Simulation summary

At the DFT-LDA level, Ag2Au6Mn (C2/m, monoclinic) shows a total magnetic moment per atom of 0.48 μ_B/atom.

According to r²SCAN, the (11-20) surface of Ru4Rh3Ni (P-6m2) (4.0 Å film) has a total magnetic moment per atom of 0.70 μ_B/atom.

At the DFT-LDA level, the (001) surface of FeCo2Al8 (Immm) (15.9 Å film) (remark: not the ground state) shows a total magnetic moment per atom of 0.03 μ_B/atom.

At the HSE level, the (010) surface of Mn2HfWO8 (Cmmm) (7.0 Å film) (remark: not the ground state) shows a total magnetic moment per atom of 0.67 μ_B/atom.

According to DFT-LDA, VNb3O8 (Pm, monoclinic) has a total magnetic moment per atom of 0.22 μ_B/atom.

According to revTPSS, CrSb3Se4S4 (C2/m, monoclinic) has a total magnetic moment per atom of 0.17 μ_B/atom.

According to r²SCAN, the (001) surface plane of VTiGe (P4/nmm, tetragonal) (d_slab = 7.0 Å) has a total magnetic moment per atom of 0.51 μ_B/atom.

At the HSEsol level, the (10-10) surface plane of NiPtCo2Fe2 (P-3m1, trigonal) (d_slab = 3.5 Å) shows a total magnetic moment per atom of 1.98 μ_B/atom.

According to r²SCAN, the (010) surface plane of AlGa5Mn6 (Cmmm, orthorhombic) (d_slab = 17.1 Å) has a total magnetic moment per atom of 1.55 μ_B/atom.

According to r²SCAN, the (10-10) surface plane of CuNi (P63/mmc, hexagonal) (d_slab = 8.6 Å) has a total magnetic moment per atom of 0.22 μ_B/atom.

At the r²SCAN+rVV10 level, the (11-20) surface of CrAlF6 (R-3) (7.4 Å film) shows a total magnetic moment per atom of 0.38 μ_B/atom.

At the GGA-PBEsol level, the (100) surface plane of Ni6PdPt2 (P42/mnm, tetragonal) (d_slab = 7.7 Å) shows a total magnetic moment per atom of 0.65 μ_B/atom.